First-principles data

Rh (Fm-3m), (111) cleavage through a layer of substitutional V on Rh sites, 4.0 V atoms/nm² (1 per 4 primitive surface cells), charge-neutral supercell, cleaved between atomic layers 2.19 Å apart by r2SCAN meta-GGA (remark: not checked against measurements; r2SCAN probably overstates the clean faces' magnetism) -> change in rigid work of separation per V atom relative to the pure crystal 0.51 eV, maximum traction under rigid separation 35.7 GPa, relative shift of the maximum traction from the pure-crystal value 3.4 %